[ωB97M-V/SMD//B3LYP-D4] second intermediate in the aqueous cleavage of the Si-O bond of Si((CH2)3NH2)(OH)2-OSiH3 (a cluster model of a low-k film or a silane's monolayer) by water, 3 further explicit waters, in pure water, associative path; at this point: adduct: Si-O Wiberg bond order (bond to the leaving group) = 0.52, intrinsic atomic orbital charge on the central Si = 1.76 e, intrinsic atomic orbital charge on the leaving O = -1.04 e
[ωB97M-V/SMD//B3LYP-D4] second transition state in the aqueous cleavage of the Si-O bond of Si(CH(CH3)2)(OH)2-OSiH3 (a cluster model of a low-k film or a silane's monolayer) by F⁻, 3 further explicit waters, etchant at 1 mol/L, associative path; at this point: Si-O breaks: Si-O Wiberg bond order (bond to the leaving group) = 0.24, intrinsic atomic orbital charge on the central Si = 1.81 e, intrinsic atomic orbital charge on the leaving O = -1.03 e